Simulation summary

With r²SCAN, we obtain for the (010) surface of PdSeS (space group Pca21) (11.7 Å film) an ionization energy of 4.89 eV.

With GGA-PBE, we obtain for HfP (space group Fm$\bar{3}$m, No. 225) a lattice constant a of 5.238 Å, a density of 9.678 g/cm³, a mean distance to the nearest neighbour of 2.619 Å and a shortest distance between two atoms of 2.619 Å. Measurements on HfP (hexagonal, P63/mmc) find a density of 9.78 g/cm³ (theoretical density).

With LDA, we obtain for Sc$_{3}$YSi$_{6}$N$_{8}$O$_{6}$ (space group Cm, No. 8) a hole mass (harmonic mean over directions) of 1.625 m_e.

With PET-MAD-S 1.6 (machine-learned potential), we obtain for a (11$\bar{2}$0)-oriented surface of KRbGeF$_{6}$ (space group P3m1, No. 156) (11.7 Å thin film) a surface energy of 0.42 J/m2.

With GGA-PBE, we obtain for a nickel-for-platinum substitution (Ni$_{\mathrm{Pt}}$) in half-Heusler BiPtLu (x_Ni = 25%) a density of states within about 0.4 eV of the Fermi level of 0.110 states/eV per atom.

Calculations on Ti$_{3}$ZrO$_{8}$ (space group Cmmm, No. 65) with GGA-PBE yield a calculated widest gap near the Fermi level of 1.993 eV and a calculated gap between filled and empty levels of 1.993 eV.

With GGA-PBEsol, we obtain for a sheet of FeSe (space group P4/nmm, No. 129) (2L) (remark: doubtful) a density of states within about 0.2 eV of the Fermi level of 0.738 states/eV per atom.

With GGA-PBE, we obtain for a silver-for-germanium substitution (Ag$_{\mathrm{Ge}}$) in Si$_{2}$GeO$_{6}$ (space group C2, No. 5) (sublattice concentration 1/4) a lattice constant a of 8.852 Å, a lattice constant b of 4.960 Å, a lattice constant c of 5.748 Å, a mean distance from the doped site to its 4 nearest neighbours of 1.986 Å and a change in volume per atom of 2.663 %.